Simulation summary

When Te incorporated on the Br sublattice (Te_Br) (site 1 of 2) in InSr2KBr6 (space group R3) (substituted fraction x = 1/18) is calculated with MACE-MPA-0 (machine-learned potential), the substitution energy E_sub is 2.30 eV.

When Al4N2PAs(11-20) surface (space group P3m1) (slab thickness = 7.0 Å) is calculated with PBEsol, the ionization potential (IP) is 5.10 eV.

We ran r2SCAN on Zr3NbN3 (space group Cmcm) and found that its lattice parameter a is 8.806 Å, its unit-cell edge length b is 9.123 Å, its lattice parameter c is 4.632 Å, its crystallographic density D_x is 7.293 g cm⁻³, its nearest-neighbor distance averaged over all atoms is 2.197 Å and its minimum interatomic distance is 2.135 Å.

We ran HSE06 on Y3C (space group Immm) and found that its calculated band gap is 0.00 eV.

When a (110) slab of IrMo (≈10-Å-thick layer, film plane {100} in the underlying cubic frame, outermost Ir exchanged for Co) is calculated with PBEsol+SOC (remark: doubtful), the largest single-site spin moment (m_max) is 0.733 μB.

We ran rMS-RPBEl on the (110) surface of Au (space group C2/m) (9.9 Å film) and found that its density of states within about 0.4 eV of the Fermi energy is 0.291 states/eV per atom.

When ordered Sn0.5Ge0.5Se (space group P2_1/c) is calculated with r2SCAN, the direction-averaged hole mass m_h (harmonic mean) is 0.363 m_0.

We ran HSE06 on BiBaSb (space group C2/c) and found that its bulk modulus is 41 GPa.

We ran HSE06 on Ni incorporated on the As sublattice (Ni_As) in BaSbAs (space group P3m1) (substituted fraction x = 1/9) (remark: doubtful: it includes the strain energy of another functional's geometry) and found that its substitution energy E_sub is 0.13 eV.

When a neutral Ge-on-In antisite in Zr4InGeN2 (space group P-6m2) (32-atom cell) is calculated with MVS, the density of states within about 0.4 eV of the Fermi energy is 0.427 states/eV per atom.

When Pd7MgSb2As2 (space group C2/m) is calculated with HSE06, the calculated band gap is 0.00 eV.

When Mg incorporated on the Be sublattice (Mg_Be) in BeSr3N2O (space group P4/mmm) (substituted fraction x = 1/4) is calculated with r2SCAN, the lattice parameter a is 3.769 Å, the lattice parameter c is 8.738 Å, the average bond length at the dopant site (2 nearest neighbors) is 1.904 Å and the relative change in mean atomic volume is 3.186 %.

We ran r2SCAN on a neutral Zn vacancy in BaZnGa (space group P63/mmc) (24-atom cell, from the pure elements) and found that its formation energy E_f is 0.86 eV.

When In2IrBa(110) surface (space group Cmcm) (slab thickness = 8.2 Å) is calculated with r2SCAN+D3(BJ)-ATM, the specific surface energy is 1.06 J m-2.

We ran PET-OMAD-S (machine-learned potential) on Pd4ScAs2(001) surface (space group P4_2/mnm) (slab thickness = 4.0 Å) and found that its specific surface energy is 1.17 J m-2.

When Ti2Cd2TlCs3O8 (space group P-4) is calculated with LDA, the calculated band gap is 2.71 eV.

When SnPtCa(10-10) surface (space group P-62m) (slab thickness = 19.1 Å) is calculated with r2SCAN, the work function Φ is 3.04 eV.

We ran PBEsol on La3RhAg2In3 (space group P-62m) and found that its bulk modulus is 73 GPa.

When Rh incorporated on the Ti sublattice (Rh_Ti) (3-fold site) in ε-TiO (substituted fraction x = 1/18) is calculated with PET-OMAD-S (machine-learned potential), the substitution energy E_sub is 3.57 eV.

When neutral antisite Cu on the Al sublattice (Cu_Al) (site 5 of 6) in Al6CuPt3 (space group P3m1) (supercell size: 40 atoms, reference: pure elements) is calculated with PET-OMat-S (machine-learned potential), the formation energy E_f is 1.19 eV.

When Zn4Be2TeSe5 (space group Cm) is calculated with PBE0+SOC, the average volume per atom is 22.0 A^3/atom.

When N incorporated on the O sublattice (N_O) (next to 1 Ga) in GaMnCa2O5 (space group Cm) (substituted fraction x = 1/20) is calculated with LDA, the density of states within about 0.4 eV of the Fermi energy is 0.085 states/eV per atom, the spin polarization ratio near the Fermi energy is 94.28 %, the net spin magnetisation per cell is 15 μB and the largest single-site spin moment (m_max) is 3.753 μB.

We ran PBEsol on PdAg5Sn2 (space group P3m1) and found that its lattice parameter a is 3.064 Å, its lattice parameter c is 18.11 Å, its crystallographic density D_x is 9.962 g cm⁻³, its nearest-neighbor distance averaged over all atoms is 2.817 Å and its minimum interatomic distance is 2.698 Å.

We ran HSEsol on Ti3Hf2CN4(110) surface (space group I4mm) (slab thickness = 8.7 Å) and found that its density of states within about 0.2 eV of the Fermi energy is 0.240 states/eV per atom.

We ran HSE06 on UZnBa2O6 (space group Fm-3m) and found that its calculated widest band gap in the vicinity of the Fermi level is 3.617 eV and its calculated HOMO-LUMO energy gap ΔE_HL is 3.617 eV.

We ran MS0 on AlRu3Nb2(110) surface (space group P4/mmm) (slab thickness = 8.8 Å) and found that its work function Φ is 4.46 eV.

When Sn4Pd2Ir(10-11) surface (space group R-3m) (slab thickness = 10.8 Å) is calculated with HSE12 (remark: doubtful: it includes the strain energy of another functional's geometry), the specific surface energy is 0.94 J m-2.

We ran r2SCAN+rVV10 on a sheet of Ti2STe3 (space group Pm) (1 layer) and found that its cleaving energy is 0.32 J m-2.

When a neutral P vacancy in Al3P2Sb (space group Imm2) (54-atom cell) is calculated with r2SCAN, the average nearest-neighbor outward relaxation at the defect site is -0.169 Å and the largest host-atom relaxation distance is 0.421 Å.

We ran r2SCAN on Sb incorporated on the Bi sublattice (Sb_Bi) in BiBa3O (space group R-3m) (substituted fraction x = 1/7) and found that its substitution energy E_sub is -0.28 eV.

We ran r2SCAN on RhAsTe(010) surface (space group P2_1/c) (slab thickness = 6.2 Å) and found that its nearest-neighbor distance averaged over all atoms is 2.468 Å, its geometric slab thickness excluding atomic radii is 4.785 Å and its minimum interatomic distance is 2.387 Å.

We ran PBEsol on a neutral missing Ti atom (v_Ti) (site 2 of 2) in WTiN2 (space group P3m1) (32-atom host supercell) and found that its density of states within about 0.4 eV of the Fermi energy is 0.504 states/eV per atom.